First-principles data

W substituting for Al at the Σ5 (310)[001] symmetric tilt grain boundary in CsCl-type IrAl, substituting for Al 1.3 Å from the boundary plane, one solute atom per 0.85 nm² by r2SCAN (remark: not checked against measurements) → segregation energy from a substitutional site in bulk IrAl (negative if bound) -1.45 eV